DFT results

Calculations on a parallel bilayer of BN in Ab Ab stacking (at 8 GPa vertical pressure, sites listed from the bottom up, capitals for anions) with rev-vdW-DF2 (remark: not checked against measurements; sensitive to the choice of valence shells) yield an energy (enthalpy) relative to Ab Bc stacking of 93.86 meV per unit cell and a vdW gap d_vdW (atomic plane to atomic plane) of 3.135 Å.